DFT results

A neutral native scandium interstitial in lead scandium tantalate (space group Amm2) (supercell of 30 atoms) was studied in optB88-vdW, where its calculated widest gap near the Fermi level equals 1.025 eV and its calculated gap between filled and empty levels equals 0.000 eV. Hg substituting for Li in RbLiO (space group P63/mmc) (1 in 8) was studied in LDA, where its calculated widest gap near the Fermi level equals 1.473 eV and its calculated gap between filled and empty levels equals 0.000 eV. Within PBEsol, substitutional tin on the bismuth site in BaMg2Bi2 (space group P-3m1) (substitution level 1/12) is found to have a calculated widest gap near the Fermi level of 0.547 eV and a calculated gap between filled and empty levels of 0.000 eV. Within HSE06, As substituting for Se (site 2 of 6) in MgCd2Se3 (space group P3m1) (1 in 18) (remark: doubtful) is found to have a calculated widest gap near the Fermi level of 1.432 eV, a net spin moment of the cell of 0.000 μB and a largest spin moment on one atom of 0.000 μB.